LAK on r2SCAN geometries run on a-InGaZnO (In:Ga:Zn = 2:3:1), O atom (bonded to 2 Ga and 1 Zn; to 2 Ga without the defect; 3.92 Å from the defect) at an O vacancy (charge +2; the missing O was bonded to 2 In, 1 Ga and 1 Zn; nearest metals In at 2.0 Å, Zn at 2.0 Å, In at 2.4 Å, Ga at 2.6 Å and Ga at 3.6 Å) (remark: such values missed their lab check; a learned potential made the glass) finished: C_Q(¹⁷O) = -6.10 MHz
LAK on r2SCAN geometries run on amorphous Ga-Zn oxide (Ga:Zn = 1:5), O atom (bonded to 4 Zn; 3.10 Å from the defect) at interstitial H (charge -1; as a hydroxyl; nearest metals Zn at 2.2 Å, Zn at 2.3 Å, Zn at 2.3 Å, Zn at 2.4 Å and Zn at 2.5 Å) (remark: such values missed their lab check; a learned potential made the glass; it may ionize in a larger cell; metals trap two of the electrons, and in HSE06 such forms are almost never as stable as charge +1) finished: C_Q(¹⁷O) = -1.38 MHz